Computed values

BLYP gives La₃SnN (No. 44) (remark: doubtful: it relaxed to a cell whose proportions differ from the given one's by over 8%) a DOS near EF (about ±0.2 eV) of 0.846 states/eV per atom.
DFT (LDA) predicts that Ti₃InO (No. 65) has a DOS near EF (about ±0.2 eV) of 0.702 states/eV per atom.
optB86b-vdW gives Hf₃Pd₂Zn (No. 99) a DOS near EF (about ±0.2 eV) of 0.811 states/eV per atom.
DFT-HSE06 predicts that CuIn₂ (No. 140) (fixed AuIn₂ cell) has a DOS near EF (about ±0.2 eV) of 0.358 states/eV per atom.
DFT (LDA) gives Ga₃AlP₂Sb₂ (No. 156) (uniaxial strain ε = -2% along [112̄0]) a DOS near EF (about ±0.2 eV) of 0.048 states/eV per atom.
LDA (VWN) gives Ti₆Ga₂C (No. 123) (uniaxial strain ε = +1% along [001]) a DOS near EF (about ±0.2 eV) of 1.055 states/eV per atom.
OFR2 gives Y₃SiC (No. 221) (fixed Sc₃SiC cell) a DOS near EF (about ±0.2 eV) of 0.310 states/eV per atom.
SCAN predicts that MgAgPtZn (No. 216) has a DOS near EF (about ±0.2 eV) of 0.291 states/eV per atom and a mean magnitude of the group velocity on the Fermi surface of 11.05 10⁵ m/s.